DFT results

We ran r2SCAN+rVV10 on one Kr atom in Si22C22O33H66 model of organosilicate glass (SiCOH) with a methyl-to-silicon ratio of 1 (transition state at a single cell's bottleneck: centre to nearest atom of the empty glass 1.68 Å, shortest guest–glass separation Kr···H 2.71 Å) (remark: the glass is a bond-switching model; the gas only turns or shifts at the saddle; the top is approximate, as no saddle converged) and found that its Bader charge on Kr is 0.01 e, its largest shift in position of a host atom is 1.26 angstrom and its glass-network distortion energy ΔE_dist is 0.47 eV. We ran r2SCAN+rVV10 on one Kr atom in non-crystalline TiSi2O6 (at one cell's bottleneck, in a ring of 2 Ti, 4 Si and 6 O atoms, centred 2.2 Å from the nearest atom of the undisturbed glass, closest contact Kr to O 2.73 Å, at the transition state) (remark: a learned potential made the glass; bonds of the glass change) and found that its Bader charge on Kr is 0.03 e, its largest shift in position of a host atom is 0.80 angstrom and its glass-network distortion energy ΔE_dist is 0.74 eV.